Calculated properties

formula	symmetry	system	method	work function [eV]
Ta3In	#123	(110) face, 4.8 Å thick layer	LDA	4.95